Ca2RuZn3 [R-3m]
functional: r2SCAN
length of lattice vector a: 5.442 Å
c lattice constant: 13.06 Å